Formula, Space group, System, Functional, Remark, Result
CH3CH2OH* → CH3CHOH* + H* on Mo(110) already carrying 2.7 × 10¹⁴ CH2CHCH2/cm², -, slab area 1.12 × 10⁻¹⁴ cm² per cell, rev-vdW-DF2, this method missed its lab check on clean surfaces' barriers, "energy barrier for the surface reaction from the adsorbed initial state 0.67 eV; reverse barrier height, Eb,rev, from products at infinite separation on the surface 0.98 eV; transition-state destabilisation relative to the clean surface, both energies referenced to the gas (positive = less stable) 0.27 eV"
V_Ga near the interface of Al2O3 on Ga-terminated GaAs(001), -, "9.0 Å into the GaAs from interface 2, the lower cation-terminated (001) face of GaAs against Al2O3, at a site bonded to 4 As", r2SCAN, one site in one model; the same calculation in HSE06 missed its lab check, thermodynamic charge-state transition energy (-2/-3) from the valence band top of GaAs 0.57 eV
"p(2×2)-O/Ir(111) (0.25 ML, fcc hollow)", -, "intact adsorbed MeNH2, adsorbate coverage of 0.98 per nm²", r2SCAN on r2SCAN+rVV10 geometries, -, surface work function in the presence of the adsorbate 4.69 eV
titanium silicocarbide (Ti3SiC2), P6_3/mmc, "vacancy-assisted Ge migration, substitutional on the Si site, paired with V_Si", r2SCAN, -, "Bader charge on Ge in the most stable configuration -1.03 e; m_Ge, lowest-energy state 0 Bohr magnetons; relaxation volume in the lowest-energy state 1.6 Å³; shortest Ge–Ti interatomic distance in the most stable configuration 2.68 Å; shortest Ge–Si interatomic distance in the most stable configuration 3.09 Å"
H at an interstitial site in amorphous In-Ga-Sn oxide (In:Ga:Sn = 4:1:1 at. ratio), -, 155-atom model no. 3, HSE06 + transition-state theory with r2SCAN prefactors, "a learned potential made the glass; the activation energy is too high, to judge by measurements on In-Ga-Zn oxides; the highest saddle's energy is only estimated", "log10(D [cm²/s]) (q = +1, T = 100 °C) -18.9; log10(D [cm²/s]) (q = +1, T = 200 °C) -15.2; log10(D [cm²/s]) (q = +1, T = 300 °C) -12.8; log10(D [cm²/s]) (q = +1, T = 400 °C) -11.1"
iridium monosilicide (IrSi), Pnma, Sn at an interstitial site, r2SCAN, not checked against measurements; it pushes an atom of Si off its site, E_sol(Sn) vs. bulk Sn 2.74 eV
a free-standing (111) film of 6 cation layers cut from monoclinic (P21/c) ZrO2, -, "bare, doped with 2 Y for Zr and 1 O vacancy per 49 Å² cell, dopants in the second cation layer", r2SCAN+rVV10, not checked against measurements, mean doping-induced bond-vector change in cation layer 1 from the dopant-side face 0.43 Å; mean doping-induced bond-vector change in cation layer 2 from the dopant-side face 0.35 Å; mean doping-induced bond-vector change in cation layer 3 from the dopant-side face 0.15 Å; mean doping-induced bond-vector change in cation layer 4 from the dopant-side face 0.08 Å; mean doping-induced bond-vector change in cation layer 5 from the dopant-side face 0.04 Å; mean doping-induced bond-vector change in cation layer 6 from the dopant-side face 0.02 Å
monoclinic HfO2, P21/c, "interstitial H next to interstitial O, net spin 1 μB at charge +2 and 0 μB at charge +1, in a metastable form at charge +2", DD-r2SCAN, "the pair isn't bound at some charges; the carrier changes its orbital on the way; one charge is only metastable; the host also self-traps holes; such barriers missed their lab check, and real ones can be far lower", Marcus barrier height for hole trapping at the defect with charge +1 0.07 eV
amorphous In-Ga-Zn-O (In:Ga:Zn = 1:3:2), -, "Ga atom (bonded to 4 O; 3.95 Å from the defect) at interstitial H (charge -1; as a hydroxyl; nearest metals Zn at 2.6 Å, Zn at 2.7 Å, Ga at 2.7 Å, In at 2.8 Å and Ga at 2.9 Å)", r2SCAN, "such values missed their lab check; a learned potential made the glass; metals trap two of the electrons, and in HSE06 such forms are almost never as stable as charge +1", nuclear quadrupole coupling constant C_Q of ⁷¹Ga 17.4 MHz; asymmetry ηQ of the quadrupole coupling tensor 0.55
"SiO2(101) (α-cristobalite, 4.9 single silanols/nm²)", -, "band of the Hf-C stretch of CH3 bonded to Hf (mixed with the Hf-O stretch of O bonded to C and Hf; one mode per cell) at the reacting site after the step O-H* + Hf(MeCp)2Me(OMe) → O-Hf(MeCp)Me(OMe)* + MeCpH, computational cell 1.6 nm² in area", rev-vdW-DF2, the product may have lower forms, mean bond distance of the stretching bonds 2.222 Å
CuAu-type In0.5Ga0.5As, -, "interstitial vanadium diffusion, an ordered alloy, path: the lowest for long-range travel within one plane, charge +2", PBEsol, an unconfirmed saddle; not checked against measurements, "lowest eigenvalue of the saddle-point elastic dipole tensor relative to the orientation-averaged ground state (positive for lattice expansion) 3.3 eV; middle eigenvalue of ΔP = P_saddle − ⟨P_ground state⟩, with ⟨ ⟩ the average over orientations (positive for lattice expansion) 5.1 eV; maximum eigenvalue of the elastic dipole difference P_saddle − ⟨Pgs⟩, with ⟨ ⟩ the average over orientations (positive = expansive) 6.6 eV"
alpha-Al2O3, R-3c, "Ga on Al's site next to Mg on Al's site, charge +2, spin 3/2, about C1 symmetry, nucleus: O with 3 Al at 1.90 to 2.00 Å, with the most spin", PBEsol on HSE06 geometries, -, isotropic ¹⁷O HFCC -9.72 MHz; ¹⁷O dipolar hyperfine coupling T (A∥ = a_iso + 2T) -28.9 MHz; ¹⁷O quadrupole coupling constant -7.82 MHz; site spin magnetisation (Voronoi-cell integration) 0.619 electrons
amorphous InGaZnO4 quenched at 270 K/ps, -, "In atom (bonded to 5 O; 3.90 Å from the defect) at an O vacancy with one H 2.1 Å away (charge -1; as H on metal; the missing O was bonded to 1 Ga and 3 Zn; the metals nearest to the vacant site are Ga at 1.7 Å, Zn at 1.8 Å, Zn at 2.0 Å, Zn at 2.6 Å and Zn at 2.7 Å)", LAK on r2SCAN geometries, "such values missed their lab check, which had only other elements; a learned potential made the glass; it may ionize in a larger cell; metals trap two of the electrons, and in HSE06 such forms are almost never as stable as charge +1; includes a lasting rearrangement of the glass; the sign means little, as η is near 1", ¹¹⁵In nuclear quadrupole coupling constant (C_Q) -232 MHz
transition state of the gas-phase oxidative addition Rh(acac) + HBr → RhH(acac)Br, -, triplet path; acac: acetylacetonate, ωB97X-D3(BJ), -, Br···H separation in the bond undergoing cleavage 1.44 Å; bond order (Mayer) of the Br–H bond undergoing cleavage 0.91; forming Rh–Br bond length 2.70 Å; Mayer's bond order for the nascent rhodium-bromine bond 0.35; forming Rh–H bond length 2.39 Å; Mayer's bond order for the nascent rhodium-hydrogen bond 0.04
amorphous In-Ga oxide (In:Ga = 2:1), -, "O atom (bonded to 2 In and 2 Ga; to 2 In and 1 Ga without the defect; 2.57 Å from the defect) at an O vacancy holding one H (charge -1; as H on metal; the missing O was bonded to 2 In and 2 Ga; nearest metals In at 1.6 Å, In at 2.0 Å, Ga at 2.2 Å, Ga at 3.0 Å and Ga at 3.3 Å)", LAK on r2SCAN geometries, "such values missed their lab check; a learned potential made the glass; it may ionize in a larger cell; metals trap two of the electrons, and in HSE06 such forms are almost never as stable as charge +1; includes a lasting rearrangement of the glass", ¹⁷O quadrupolar coupling constant C_Q 2.58 MHz
the gas-phase protolysis Ga(CH3)F2 + HF → GaF3 + CH4, -, -, r2SCAN-D4//ωB97X-D3(BJ), the same calculation in ωB97M-V missed its lab check on activation energies, enthalpy barrier at 298 K with respect to the free reactants on the singlet potential energy surface 26.0 kJ mol⁻¹
platinum dialuminide (PtAl2), Fm-3m, "free-standing 0.49 nm thick (100) film, 3 atomic layers thick, Al-terminated top and bottom, current in the [011] direction at 300 K, site-projected within atomic spheres", r2SCAN, -, "ballistic conductance projected onto layer 1 from the top (Al), normalised to the total 27.1 %; ballistic conductance projected onto layer 2 from the top (Pt), normalised to the total 45.8 %"
substitutional Cl at the O site in a-InGaZnO with In:Ga:Zn = 2:3:1, -, "O site originally coordinated by two Ga (1.88, 2.02 Å), one Zn (2.12 Å) and one In (2.22 Å)", HISS, a learned potential made the glass; not checked against measurements; one site in one model; one of its charges may have a lower form; includes a lasting rearrangement of the glass, (+1/-1) charge transition level below the CBM -0.63 eV
amorphous In-Ga-Zn-O (In:Ga:Zn = 1:1:2), -, "Zn atom (bonded to 4 O; 2.85 Å from the defect) at an O vacancy holding two H (charge +2; as one H on metal and a hydroxyl; the missing O was bonded to 1 In, 1 Ga and 2 Zn; nearest metals Zn at 2.0 Å, Zn at 2.0 Å, In at 2.2 Å, Ga at 2.4 Å and Zn at 3.4 Å)", LAK on r2SCAN geometries, such values missed their lab check; a learned potential made the glass, ⁶⁷Zn quadrupolar coupling constant C_Q 31.3 MHz
beta-gallia, C2/m, "Mo replacing Ga, Ga site with 6 O ligands, mean bond length 2.00 Å, net spin moment 0 μB when the charge is +3 and 1 μB when it is +2, metastable geometry at charge +3", DD-r2SCAN, -, (+3/+2) charge transition level above the VBM 1.61 eV; (+3/+2) charge transition level below the CBM 3.93 eV
elemental silicon (Si), -, "Al at an interstitial site, tetrahedral Td center with net charge +2", PBEsol at r2SCAN's lattice, -, "average Al–Si bond length (4 bonds of the defect Al, 64-site supercell, single k-point) 2.486 Å"
anatase (titania), -, "Cr replacing Ti, charge 0, spin 1, about C2v symmetry, nucleus: Ti with 6 O at 1.86 to 2.04 Å, 3.02 Å from the atom with the most spin, mean of 2 alike", PBEsol on HSE06 geometries, hardly checked against measurements for such a metal, ⁴⁷Ti isotropic hyperfine coupling constant -3.50 MHz; A_dip(⁴⁷Ti) (A∥ = A_iso + 2A_dip) -0.35 MHz
third intermediate in the aqueous cleavage of the Sc-O bond of Sc(OH)2(H2O)-OSi(OH)3 (a cluster model of a silicate of Sc) by HF2⁻, -, "3 further explicit waters, etchant at 1 mol/L, a path on which the metal first binds the new group; at this point: with the bond whole and a new group other than water on the metal", ωB97M-V/SMD//B3LYP-D4, -, Sc-O Wiberg bond order (bond to the leaving group) 0.27; intrinsic atomic orbital partial charge on the central scandium atom 1.40 e; net atomic charge of the leaving O from IAO population analysis -0.88 e
diamond-cubic Ge, Fd-3m, "Co on Ge's site, at the measured lattice, charge -1, spin 1, about C3v symmetry, nucleus: Ge with 4 Ge at 2.45 to 2.46 Å, 6.14 Å from the atom with the most spin, mean of 3 alike", HSE06, sensitive to the k-mesh, site spin magnetisation (Voronoi-cell integration) -0.001 electrons; local s-channel spin population (PAW-sphere projection) 0.001 electrons; atomic p spin population ρp (PAW sphere) -0.002 electrons
clean Al(110) surface after addition of 13.3 Cl/nm², -, "recoil ejection of AlCl from the surface, kick along the outward normal to the group fragment of 1 Al and 1 Cl as a whole with ligands that it shared with its neighbours, which has 6 Al-Al and 1 Cl-Al bonds to the surface and whose Al lies 5.69 Å below the highest atom, 0.90 nm² cell at 0 K, one trajectory after a recoil of 6.039 eV, the departing fragment being the kicked atoms with any ligands that hung on them, less any that have broken away", r2SCAN molecular dynamics, "may be off, as the trajectory didn't conserve energy well", kinetic energy associated with the fragment's normal velocity at 1067.74 fs 0.35 eV; kinetic energy associated with the fragment's normal velocity at 1098.91 fs 0.28 eV; kinetic energy associated with the fragment's normal velocity at 1145.66 fs 0.05 eV
gaseous LaCl2(NHMe), -, name: dichloro(methylamido)lanthanum, G0W0@ωB97X-D3(BJ)//ωB97X-D3(BJ), not checked against measurements, "binding energy of occupied level 1, counted from the highest, with levels of like energy grouped 9.1 eV; binding energy of occupied level 2, counted from the highest, with levels of like energy grouped 10.7 eV; binding energy of occupied level 3, counted from the highest, with levels of like energy grouped 11.0 eV; binding energy of occupied level 4, counted from the highest, with levels of like energy grouped 11.2 eV; binding energy of occupied level 5, counted from the highest, with levels of like energy grouped 11.3 eV; binding energy of occupied level 6, counted from the highest, with levels of like energy grouped 11.8 eV"
clean Pt(111), -, "surface Pt atom (bonded to 9 Pt, and to N and 3 Si of the adsorbate; 0.1 Å below the adsorbate-free surface's top heavy atom) beside reacted trisilylamine (split into H3NSi3 (on Pt) and 6 × H (on Pt)), adsorbate coverage of 0.94 per nm²", PBEsol ΔSCF on r2SCAN+rVV10 geometries, "its lab check passed, but had no case like this; other products may be lower", "Pt 4f7/2 core-level binding energy (CLBE, Fermi-level reference, aligned to one measured peak) 71.29 eV; Pt 4f7/2 CLS relative to the substrate component 0.23 eV"
"Eu-doped m-Hf0.5Zr0.5O2 (P21/c), 6.25 cat% Eu, with 1.56% compensating O vacancies", -, "stress-free, Hf15Zr15Eu2O63 SQS supercell, one configuration", HSE06 on r2SCAN+rVV10 geometries, not checked against measurements; 4f levels left out, "highest occupied level relative to that of the polar Pca2_1 phase, aligned at the anions 0.01 eV; conduction band edge relative to that of the polar Pca21 phase, with levels aligned at the anions 0.22 eV"
aqueous cleavage of the Ti-O bond of Ti(OH)3-OTi(OH)3 (a cluster model of TiO2) by oxalic acid, -, "microsolvated by 3 extra waters, 1 mol/L etchant, metal binds the entering ligand first", r2SCAN-D4/SMD//B3LYP-D4, "this method missed its lab check; the change with temperature is unreliable; the metal has fewer neighbors than in many solids, so may react far more easily than its film; the metal may hold too few waters; ωB97M-V's barriers on metals are below measured ones; forms with a further bridge, which can be much lower, were left out", log10 of the per-bond transition state theory rate in s⁻¹ at 80 °C in 1 M etchant 4.3
reaction Hf(CH3O)(MeCp)2(NH2)* → Hf(CH3O)(MeCp)2(NH)* + H* on Hf/N-terminated HfN(100), -, -, harmonic transition-state theory on r2SCAN+rVV10//rev-vdW-DF2, the same calculation in rev-vdW-DF2 missed its lab check on barriers, "log10 of the rate constant of the forward reaction in s⁻¹ at 200 °C 0.3; log10 of the rate constant of the forward reaction in s⁻¹ at 300 °C 2.5; log10 of the rate constant of the forward reaction in s⁻¹ at 400 °C 4.0; log10 of the reverse rate constant in s⁻¹ at 300 °C, per site at unit coverages -1.3"
amorphous oxide of In and Ga in the atomic ratio 1:5, -, "O atom (of a hydroxyl; neighbours Ga at 1.87 Å (which has 5 O), In at 2.19 Å (6 O); H at 1.040 Å; 1.04 Å from the defect) at interstitial H (charge +1; as a hydroxyl; nearest metals Ga at 2.3 Å, Ga at 2.5 Å, In at 2.5 Å, Ga at 2.6 Å and Ga at 3.0 Å)", LAK ΔSCF on r2SCAN geometries, "a learned potential made the glass; without the cell's charged background, about 0.2 eV higher per unit of positive charge", O 1s BE shift vs. mean O BE of the defect-free film 0.27 eV
activated complex in the gas-phase protolytic reaction between B(CH3)2(NH2) and NH3 that yields B(CH3)(NH2)2 and CH4, -, singlet PES, ωB97X-D3(BJ), -, imaginary frequency magnitude 1542 cm⁻¹; B···H separation in the additional bonding contact between the reactants 1.51 Å; Mayer bond order (MBO) of the additional B–H bond linking the reactants 0.17; Σq_Hirshfeld (atoms of reactant 1) -0.15 e